Computed values

At the DFT-PBEsol level, Fe4Ga (No. 87) shows a magnetic moment of 1.7 Bohr magnetons per atom.

According to DFT-PBEsol, Na2MoF6 (No. 162) has a magnetic moment of 0.2 Bohr magnetons per atom.

At the DFT (LDA) level, Co4CuIn (No. 216) shows a magnetic moment of 0.7 Bohr magnetons per atom.

According to DFT (LDA), rutile NiF2 (P42/mnm) has a magnetic moment of 0.0 Bohr magnetons per atom.

At the SOGGA level, NaNiTl2F6 (No. 139) (cell parameters taken from NaPdTl2F6) shows a magnetic moment of 0.1 Bohr magnetons per atom.

According to TM, Gd2Pt5Si2 (No. 123) has a magnetic moment of 1.6 Bohr magnetons per atom.

According to rVV10, Ti2MnSe3S3 (No. 8) has a magnetic moment of 0.3 Bohr magnetons per atom.

According to MVS, Fe3Co4 (No. 139) has a magnetic moment of 2.3 Bohr magnetons per atom.

At the BEEF-vdW level, Co7Ag (Fm-3m) shows a magnetic moment of 1.5 Bohr magnetons per atom.

According to LDA+U, C14H12CoN2O10 (No. 2) (at 8 GPa) has a magnetic moment of 0.0 Bohr magnetons per atom.

According to WC, Co4Ga3Ge (R3) has a magnetic moment of 0.2 Bohr magnetons per atom.

At the DFT-PBEsol level, HfTiCoIn (P4mm) (+2% uniaxial strain along [110]) shows a magnetic moment of 0.0 Bohr magnetons per atom.

According to PBEsol+SOC, Mn2NiIn3 (P4/mmm) has a magnetic moment of 1.1 Bohr magnetons per atom.

At the optB88-vdW level, UFeGa5 (No. 123) shows a magnetic moment of 0.0 Bohr magnetons per atom.

According to DFT-r2SCAN, Mn2Pt2Ni3 (No. 65) has a magnetic moment of 1.6 Bohr magnetons per atom.

According to DFT-PBEsol, MnRu2Zn (No. 225) (remark: not the ground state) has a magnetic moment of 0.5 Bohr magnetons per atom.

At the DFT-r2SCAN level, FeCu2 (No. 11) (remark: not the ground state) shows a magnetic moment of 0.0 Bohr magnetons per atom.

At the PBEsol+SOC level, MnAl (No. 221) ((001) in-plane biaxial strain of +1.6%) shows a magnetic moment of 0.9 Bohr magnetons per atom.

At the DFT-PBEsol level, TaTi2O6 (No. 162) (ordered, space group P-31m, 33% unlike pairs) shows a magnetic moment of 0.0 Bohr magnetons per atom.

At the DFT-HSE06 level, WV3O8 (No. 71) shows a magnetic moment of 0.4 Bohr magnetons per atom.

According to DFT-PBEsol, LaTiO3 (P3m1) has a magnetic moment of 0.2 Bohr magnetons per atom. Measurements on LaTiO3 (phase not stated) find a saturation moment per atom of 0.0014 μB (4.2 K, weak ferromagnet).

At the DFT-PBEsol level, NpPt2 (Fd-3m) shows a magnetic moment of 1.3 Bohr magnetons per atom.

According to TASK, H4Pb2CuO4Cl2 (P4mm) has a magnetic moment of 0.1 Bohr magnetons per atom.

According to r²SCAN+rVV10, MnGe (No. 191) (collinear AFM, moments changing sign from one (0001) plane to the next) has a magnetic moment of 0.0 Bohr magnetons per atom. Measurements on MnGe (B20, P213) find a saturation moment per atom of 0.95 μB (in a saturating field, 5 K, approximate; field-induced technical saturation above about 13 T, helimagnet, magnetization curves).